Formula, Case, Functional, Remark, Result
near-interfacial O vacancy in the Al2O3/GaAs(001) heterostructure (As-terminated substrate), "4.0 Å from the upper As-terminated (001) face of GaAs, interface 1, into amorphous Al2O3, 3 Al bonded", DFT-r2SCAN, one site in one model; one charge is only metastable; not converged with the cell's size; a lower structure may be missing; the same calculation in HSE06 missed its lab check, transition level above valence band of GaAs (+2/0) -0.07 eV
HfO2/GaAs(110) interface with a nearby oxygen vacancy, "a-HfO2, 2.0 Å from interface 1 = upper GaAs(110) surface in contact with HfO2, 3×Hf coordination", HISS, one site in one model; a metastable level in HSE06; the same calculation in HSE06 missed its lab check, transition level above valence band of GaAs (-1/-2) 1.09 eV